Crystal & Symmetry & Case & observed & Theory & Result \\
\hline
Ti2ZrGeO8 & Pm, #6 & - & - & r2SCAN & mean distance from Ti to its 5 nearest neighbours 1.904 Å \\
hafnium zirconium titanium sulfide (HfZr2TiS8) & Amm2, #38 & isolated sheet, 2L & - & PBE+D3(BJ) & mean distance to the nearest neighbour 2.425 Å; height between the outermost atoms 13.33 Å; mean spacing of the layers 7.498 Å \\
W6Mo & C2/m & - & - & PET-MAD-S 1.6 (machine-learned potential) & bulk modulus 228 GPa \\
Au-Cu-Sn compound Au5CuSn6 & P-3m1, #164 & (10-10) facet, 7.5 Å thick & - & PBEsol & work function 4.3 eV \\
wurtzite ZnTe (11-20) & P63mc, #186 & 8.7 Å thick & ZnTe (F-43m): surface energy 0.56 J/m² ((110) face, fracture energy, fracture experiments) & PBE & surface energy 0.2 J/m² \\
barium lanthanum aluminum silicide (BaLaAl2Si2) & P6/mmm, #191 & neutral antisite Ba on the La sublattice, calculated in a cell of 36 atoms & - & PBEsol & mean outward shift of the defect site's first shell of neighbours 0.073 Å; largest shift of a host atom 0.093 Å \\
Ta3CrSe8 & - & Cl substituting for Se (site 3 of 4) in a sheet, 1 in 24 & - & PET-OMat-S (machine-learned potential) & substitution energy -1.0 eV \\
Al2GaNP2 (100) & I-4m2, #119 & 3.7 Å thick & - & PBE & electron affinity 3.6 eV \\